## In$_2$Ga$_2$PSb$_3$ in No. 115
N12 results
lowest q = 0 optical phonon frequency ν$_{opt}$ (minus sign if imaginary): 43.67 cm-1

## SrPdF6 in R-3
DFT (PBEsol) results
lowest q = 0 optical phonon frequency ν$_{opt}$ (minus sign if imaginary): 95.63 cm-1

## AuVO$_3$ in No. 148
PET-MAD-S 1.6 (machine-learned potential) results
lowest q = 0 optical phonon frequency ν$_{opt}$ (minus sign if imaginary): 45.59 cm-1

## Nb$_2$FeIr in No. 123
DFT (PBEsol) results
lowest q = 0 optical phonon frequency ν$_{opt}$ (minus sign if imaginary): 115.4 cm-1

## Cu$_2$HgSiSTe$_3$ in No. 8
SevenNet-0 (machine-learned potential) results
lowest q = 0 optical phonon frequency ν$_{opt}$ (minus sign if imaginary): 26.86 cm-1

## La$_2$Ni$_4$ZnTl$_3$ in No. 115
MACE-MPA-0 (machine-learned potential) results
lowest q = 0 optical phonon frequency ν$_{opt}$ (minus sign if imaginary): -50.42 cm-1

## La$_3$In$_2$Ga in No. 164
hybrid DFT (HSE06) results
lowest q = 0 optical phonon frequency ν$_{opt}$ (minus sign if imaginary): 62.22 cm-1

## V$_6$CuTeSe in No. 174
SevenNet-l3i5 (machine-learned potential) results
remark: doubtful: it relaxed to a cell whose proportions differ from the given one's by over 8%
lowest q = 0 optical phonon frequency ν$_{opt}$ (minus sign if imaginary): 56.60 cm-1

## RhPtAgAl in No. 216
hybrid DFT (HSE06) results
lowest q = 0 optical phonon frequency ν$_{opt}$ (minus sign if imaginary): 107.1 cm-1

## BaSrCa4P2As2 in I4mm
DFT (PBEsol) results
lowest q = 0 optical phonon frequency ν$_{opt}$ (minus sign if imaginary): -29.75 cm-1
direction-averaged optical dielectric constant: 6.607
direction-averaged n(0): 2.570

## RbKNaAs in No. 186
DFT (r2SCAN) results
lowest q = 0 optical phonon frequency ν$_{opt}$ (minus sign if imaginary): 47.42 cm-1

## Zr$_3$V in No. 63
PET-OMat-S (machine-learned potential) results
lowest q = 0 optical phonon frequency ν$_{opt}$ (minus sign if imaginary): 41.51 cm-1

## Zn$_2$GeSiN$_4$ in No. 82
PET-OMAD-S (machine-learned potential) results
lowest q = 0 optical phonon frequency ν$_{opt}$ (minus sign if imaginary): 169.0 cm-1

## CoNi3 in I4/mmm
PET-OMat-S (machine-learned potential) results
lowest q = 0 optical phonon frequency ν$_{opt}$ (minus sign if imaginary): 207.6 cm-1

## Nb$_3$V$_3$RhGa in No. 146
PET-OMat-S (machine-learned potential) results
lowest q = 0 optical phonon frequency ν$_{opt}$ (minus sign if imaginary): 125.9 cm-1

## MnFeHfGa$_2$ in No. 119
PET-OMat-S (machine-learned potential) results
lowest q = 0 optical phonon frequency ν$_{opt}$ (minus sign if imaginary): 80.69 cm-1

## YSn$_2$ in No. 141
PET-OMat-S (machine-learned potential) results
lowest q = 0 optical phonon frequency ν$_{opt}$ (minus sign if imaginary): -48.94 cm-1

## V$_4$Mn$_3$ in No. 166
MACE-MPA-0 (machine-learned potential) results
lowest q = 0 optical phonon frequency ν$_{opt}$ (minus sign if imaginary): 178.0 cm-1

## FeW$_3$ in No. 225
DFT (PBEsol) results
lowest q = 0 optical phonon frequency ν$_{opt}$ (minus sign if imaginary): 154.4 cm-1

## TiVS$_2$Se$_2$ in No. 164
rVV10 results
lowest q = 0 optical phonon frequency ν$_{opt}$ (minus sign if imaginary): 34.37 cm-1

## Pd$_3$Ni$_3$Ag$_2$AuGa$_6$ in No. 146
PET-OMat-S (machine-learned potential) results
lowest q = 0 optical phonon frequency ν$_{opt}$ (minus sign if imaginary): 18.99 cm-1

## C3H5N3O8 in Cmc21, at 8 GPa
MACE-MPA-0+D3(BJ) (machine-learned potential) results
lowest q = 0 optical phonon frequency ν$_{opt}$ (minus sign if imaginary): -53.38 cm-1

## C$_7$H$_7$NO$_3$S in No. 2, P = 4 GPa
r2SCAN+D3(BJ) results
lowest q = 0 optical phonon frequency ν$_{opt}$ (minus sign if imaginary): 67.83 cm-1

## TaAg5 in P4/mmm
SevenNet-l3i5 (machine-learned potential) results
lowest q = 0 optical phonon frequency ν$_{opt}$ (minus sign if imaginary): 43.56 cm-1

## CBrN in No. 107, P = 4 GPa
HSE06+D3 results
lowest q = 0 optical phonon frequency ν$_{opt}$ (minus sign if imaginary): 176.4 cm-1

## Pt$_5$Cu$_3$ in No. 65
hybrid DFT (HSE06) results
lowest q = 0 optical phonon frequency ν$_{opt}$ (minus sign if imaginary): 65.58 cm-1

## Sr$_2$SI$_2$ in No. 166
SevenNet-0+D3(BJ) (machine-learned potential) results
lowest q = 0 optical phonon frequency ν$_{opt}$ (minus sign if imaginary): 42.51 cm-1

## Ti$_4$CrNi$_3$ in No. 123
PET-OMat-S (machine-learned potential) results
lowest q = 0 optical phonon frequency ν$_{opt}$ (minus sign if imaginary): 67.66 cm-1

## Pt2RuNiSi4 in Pm
MACE-MPA-0 (machine-learned potential) results
lowest q = 0 optical phonon frequency ν$_{opt}$ (minus sign if imaginary): 79.66 cm-1

## Au$_2$InSeS$_2$ in No. 9
PET-OMAD-S (machine-learned potential) results
lowest q = 0 optical phonon frequency ν$_{opt}$ (minus sign if imaginary): 45.36 cm-1

## Ni$_3$AuInBi in No. 187
DFT (PBEsol) results
lowest q = 0 optical phonon frequency ν$_{opt}$ (minus sign if imaginary): -51.18 cm-1

## C$_4$H$_5$BrN$_2$O in No. 2, P = 3 GPa
PET-MAD-S 1.6+D3(BJ) (machine-learned potential) results
lowest q = 0 optical phonon frequency ν$_{opt}$ (minus sign if imaginary): 55.31 cm-1